Simulation summary

ZrRhAs (F-43m) | r2SCAN | electron occupation of the 4d subshell per zirconium atom 2.9 | VBM-referenced center of mass of the occupied Zr 4d partial DOS -2.32 eV | electron occupation of the 4d subshell per rhodium atom 8.3 | VBM-referenced center of mass of the occupied Rh 4d partial DOS -2.80 eV | electron occupation of the 4s subshell per arsenic atom 1.6 | VBM-referenced center of mass of the occupied As 4s partial DOS -11.39 eV
La2Ni8Sb (Amm2) | r2SCAN | electron occupation of the 5s subshell per antimony atom 1.5 | occupied Sb 5s band center relative to the Fermi level -10.54 eV | electron occupation of the 5p subshell per antimony atom 3.7 | occupied Sb 5p band center relative to the Fermi level -4.09 eV